Ru(0001)-(2×2) with 0.25 ML of O in hcp sites, C atom (bonded to 2 H and 2 C; one of 2 alike) of intact adsorbed Ru(EtCp)2, at a coverage of 0.99/nm² by PBEsol ΔSCF on r²SCAN+rVV10 geometries (remark: its lab check passed, but had no case like this) -> core-level C 1s binding energy (from the Fermi level, calibrated to one measured line) 284.86 eV
(001) face of bare monoclinic HfO2, ordered monolayer of the sulfonic acid C12H26O3S (R-SO3H → RSO3* + H*, R = dodecyl, H* on a surface anion), 2.53 molecules per square nanometre, with 2 in the computational cell by r²SCAN+rVV10 on rev-vdW-DF2 geometries (remark: not checked against measurements; includes a rearrangement of the surface) -> reaction energy per molecule (from the uncoated surface and the gas, negative if favourable) -4.22 eV